DFT results

[r2SCAN on r2SCAN+rVV10 geometries] a free-standing (111) film of 6 cation layers cut from polar orthorhombic (Pca21) ZrO2, polar axis c, with 1 × (OH⁻ added on the positive face and H⁺ added on the negative face), doped with 1 Ge for Zr per 46 Å² cell, dopants in the outermost cation layer at the polarization's negative face (remark: not checked against measurements; includes a lasting rearrangement of the host): solution energy E_sol of Ge from rutile-type GeO₂, with release of monoclinic ZrO₂ = 0.562 eV per Ge